Relaxed structures from a DFT study of the aqueous half-reaction [Cu(NH3)(H2O)5]³⁺ + e⁻ ⇌ [Cu(NH3)(H2O)4]²⁺ + H2O

They can include metastable forms and fragments. Learned potentials proposed many of the starting structures.

A dissolved species (1 Cu, 13 H, 1 N and 5 O atoms, charge +3, singlet), relaxed in B3LYP-D4 in a continuum of water:
20
pbc="F F F"
Cu -0.024 0.087 0.017
N -0.804 -1.611 -0.092
H -0.56 -2.123 0.768
H -1.825 -1.508 -0.182
H -0.406 -2.074 -0.92
O 0.728 1.823 0.058
O -1.551 0.796 -1.499
O 1.385 -0.708 1.594
O -1.235 0.608 1.44
O 1.198 -0.455 -1.412
H 1.701 1.817 -0.042
H 0.541 2.261 0.914
H -1.665 0.249 -2.295
H -1.318 1.678 -1.834
H 2.116 -1.249 1.252
H 1.813 0.002 2.101
H -2.17 0.655 1.156
H -1.206 0.022 2.224
H 2.126 -0.456 -1.1
H 1.156 0.187 -2.149

A dissolved species (1 Cu, 11 H, 1 N and 4 O atoms, charge +3, singlet), relaxed in B3LYP-D4 in a continuum of water:
17
pbc="F F F"
Cu 0.031 0.012 0.371
N -0.143 1.879 0.242
H -1.101 2.099 -0.065
H 0.038 2.26 1.183
H 0.556 2.223 -0.432
O 1.915 0.29 0.242
O -1.795 -0.023 0.92
O -0.412 -0.281 -1.754
O 0.239 -1.824 0.746
H 2.253 -0.053 -0.613
H -0.539 -2.357 0.482
H -0.019 0.35 -2.381
H -2.352 -0.394 0.203
H -0.167 -1.16 -2.089
H -1.918 -0.606 1.7
H 2.402 -0.188 0.947
H 1.012 -2.226 0.297

A dissolved species (1 Cu, 13 H, 1 N and 5 O atoms, charge +3, singlet), relaxed in B3LYP-D4 in a continuum of water:
20
pbc="F F F"
Cu 0.037 -0.056 -0.015
N -0.159 1.479 -1.064
H -1.051 1.387 -1.571
H 0.634 1.53 -1.717
H -0.176 2.294 -0.436
O 0.472 -0.995 -1.686
O -0.378 1.035 1.562
O 0.243 -1.642 0.986
O -2.152 -0.493 -0.309
O 2.208 0.353 0.301
H -0.341 -1.325 -2.12
H 0.997 -1.792 -1.47
H 0.344 0.97 2.219
H -1.179 0.692 2.009
H -0.55 -1.841 1.525
H 0.994 -1.567 1.61
H -2.364 -1.439 -0.244
H -2.745 -0.057 0.325
H 2.743 0.215 -0.499
H 2.422 1.254 0.595

A dissolved species (1 Cu, 13 H, 1 N and 5 O atoms, charge +3, singlet), relaxed in B3LYP-D4 in a continuum of water:
20
pbc="F F F"
Cu -0.015 0.036 -0.054
N -0.751 -1.129 -1.323
H -0.134 -1.14 -2.147
H -0.819 -2.064 -0.898
H -1.682 -0.76 -1.559
O -2.086 0.823 0.389
O 0.108 1.326 -1.513
O -0.263 -1.359 1.276
O 2.036 -0.756 -0.574
O 0.742 1.261 1.168
H -2.444 0.572 1.257
H -2.159 1.791 0.354
H -0.023 2.228 -1.156
H 1.013 1.317 -1.888
H 0.605 -1.628 1.638
H -0.785 -1.026 2.034
H 2.765 -0.212 -0.232
H 2.223 -1.656 -0.258
H 1.548 0.899 1.59
H 0.123 1.476 1.896

A dissolved species (1 Cu, 13 H, 1 N and 5 O atoms, charge +3, triplet), relaxed in B3LYP-D4 in a continuum of water:
20
pbc="F F F"
Cu 0.005 0.07 0.044
N 0.843 -0.38 -1.751
H 1.78 -0.764 -1.591
H 0.242 -1.073 -2.209
H 0.898 0.476 -2.312
O -1.499 -1.195 -0.337
O -0.874 0.589 1.817
O 1.091 -1.382 0.899
O -0.983 1.581 -0.831
O 1.471 1.36 0.489
H -2.364 -0.744 -0.286
H -1.538 -1.918 0.319
H -0.225 0.86 2.492
H -1.396 -0.128 2.219
H 0.907 -2.269 0.534
H 0.894 -1.446 1.853
H -1.546 2.024 -0.167
H -1.59 1.29 -1.538
H 2.355 0.946 0.498
H 1.528 2.101 -0.144

A dissolved species (1 Cu, 13 H, 1 N and 5 O atoms, charge +3, triplet), relaxed in B3LYP-D4 in a continuum of water:
20
pbc="F F F"
Cu -0.048 -0.003 -0.066
N 0.311 1.639 1.072
H 1.102 2.15 0.667
H -0.53 2.227 1.079
H 0.535 1.318 2.02
O -0.338 1.112 -1.701
O 1.9 -0.089 -0.53
O 0.213 -1.18 1.533
O -0.488 -1.645 -1.21
O -2.011 0.149 0.314
H 0.445 1.64 -1.948
H -1.073 1.747 -1.604
H 2.085 -0.859 -1.102
H 2.481 -0.195 0.248
H 0.964 -1.792 1.411
H -0.569 -1.745 1.685
H -0.24 -1.526 -2.145
H -0.042 -2.46 -0.916
H -2.464 -0.625 -0.073
H -2.235 0.137 1.264

A dissolved species (1 Cu, 13 H, 1 N and 5 O atoms, charge +3, triplet), relaxed in B3LYP-D4 in a continuum of water:
20
pbc="F F F"
Cu 0.044 0.024 -0.045
N 1.781 -0.525 0.855
H 1.653 -0.487 1.872
H 2.01 -1.477 0.551
H 2.512 0.13 0.555
O -0.804 0.293 1.746
O -1.646 0.648 -1
O 0.961 -0.25 -1.808
O 0.685 1.929 -0.077
O -0.535 -1.897 -0.092
H -1.559 -0.312 1.882
H -1.165 1.195 1.84
H -2.457 0.519 -0.475
H -1.802 0.194 -1.849
H 0.582 -1.003 -2.3
H 0.865 0.528 -2.391
H -0.02 2.499 -0.44
H 0.883 2.29 0.809
H -1.451 -1.978 -0.421
H -0.538 -2.321 0.788

A dissolved species with 12 outer waters (1 Cu, 37 H, 1 N and 17 O atoms, charge +3, triplet), relaxed in B3LYP-D4 in a continuum of water:
56
pbc="F F F"
Cu 0.18 -0.152 -0.637
N 1.002 -0.982 -2.313
H 1.879 -1.46 -2.067
H 0.338 -1.649 -2.721
H 1.189 -0.228 -2.978
O -1.313 -1.508 -0.645
O -0.627 0.771 0.997
O 1.243 -1.365 0.565
O -0.898 1.024 -1.877
O 1.623 1.236 -0.602
H -2.199 -1.067 -0.482
H -1.188 -2.137 0.132
H 0.03 1.24 1.584
H -1.17 0.178 1.584
H 1.988 -1.802 0.058
H 1.71 -0.856 1.297
H -1.591 1.521 -1.361
H -1.393 0.511 -2.601
H 2.542 0.875 -0.439
H 1.644 1.737 -1.468
O -3.633 -0.38 -0.011
H -3.546 0.589 -0.16
H -4.461 -0.655 -0.432
O 2.641 -0.067 2.392
H 2.116 0.741 2.629
H 2.846 -0.524 3.222
O -2.17 -0.227 -3.773
H -1.949 -1.187 -3.68
H -1.831 0.036 -4.642
O 1.296 2.426 -2.944
H 1.299 3.396 -2.962
H 0.358 2.169 -2.836
O 1.003 2.039 2.692
H 0.506 2.158 3.544
H 1.323 2.918 2.434
O -2.328 -0.779 2.4
H -3.026 -0.691 1.713
H -2.708 -0.442 3.225
O -2.665 2.177 -0.239
H -2.019 2.037 0.483
H -2.931 3.109 -0.21
O 3.298 -2.164 -0.906
H 3.816 -2.962 -0.719
H 3.842 -1.394 -0.621
O -1.405 -2.755 -3.118
H -1.896 -3.569 -3.306
H -1.524 -2.572 -2.162
O 4.026 0.271 0.072
H 3.772 0.19 1.022
H 4.796 0.859 0.04
O -0.429 2.165 4.981
H 0.083 2.388 5.775
H -1.153 2.812 4.968
O -0.924 -2.988 1.512
H 0.001 -2.678 1.53
H -1.409 -2.336 2.064
